{"formula": "polar Pca2₁ phase of HfO2 with 6.25 cat.% Lu and compensating vacancies on 1.56% of O sites", "case": "(111) film at +2% biaxial strain, one quasi-random Hf30Lu2O63 cell, single domain, axis 1 the long one and 3 along the polarization as counted from fluorite", "xc": "r2SCAN+rVV10", "remark": "not checked against measurements", "piezoelectric strain coefficient d33,f of a clamped thin film, normal to the film plane [pm/V]": 0.01}
{"formula": "wz-ZnS with a cation-site Ca concentration of 25%", "case": "stress-free, one quasi-random Zn36Ca12S48 cell, single domain", "xc": "r²SCAN", "remark": "not checked against measurements", "effective thin-film piezoelectric constant d33,f, clamped in plane, along c [pm/V]": 11.30}